Simulation summary

Formula & Space group & Functional & Result \\
\hline
Al2 Cr1 Te4 & I4/m & hybrid DFT (HSE06) & calculated smallest direct gap 2.41 eV \\
K2NiF4-type Ca$_{2}$GeO$_{4}$ & - & hybrid DFT (HSE06) & calculated smallest direct gap 5.61 eV \\
Cu2BI5 & C2 & hybrid DFT (HSE06) & calculated smallest direct gap 3.27 eV \\
CsPdF3 & R-3m & hybrid DFT (HSE06) & calculated smallest direct gap 3.88 eV; crystal density 5.34 g/cm3; formation energy with respect to competing phases 42 meV per atom \\
Fe1 O2 & P4$_{2}$/mnm & hybrid DFT (HSE06) & calculated smallest direct gap 2.36 eV \\
Pt4Si3P2S3 & R3 & hybrid DFT (HSE06) & calculated smallest direct gap 2.10 eV; crystal density 8.91 g/cm3; formation energy with respect to competing phases 21 meV per atom \\
Pt3 Rb2 S4 & Fmmm & DFT (PBE) & calculated smallest direct gap 1.51 eV \\
As1 Cs1 P2 Zn4 & P4/mmm & hybrid DFT (HSE06) & calculated smallest direct gap 0.87 eV; crystal density 4.89 g/cm3; formation energy with respect to competing phases 10 meV per atom \\